## Al2ScLaO6 [No. 44]
vdW-DF results
direction-averaged hole mass mh (harmonic mean): 1.148 m_0

## Rb3TaSeTe3 [Cmc21], Cm order with 40% unlike pairs
GGA-PBEsol results
direction-averaged hole mass mh (harmonic mean): 0.863 m_0

## O3-NaScO2 [R-3m]
r²SCAN results
direction-averaged hole mass mh (harmonic mean): 1.018 m_0

## TlKGe2H6 [No. 6]
r²SCAN results
direction-averaged hole mass mh (harmonic mean): 1.175 m_0
shear modulus (VRH average): 5.22 GPa
VRH Young's modulus: 13.62 GPa
Poisson's ratio from the Hill-averaged bulk and shear moduli: 0.305
polycrystalline P-wave velocity: 2.204 km/s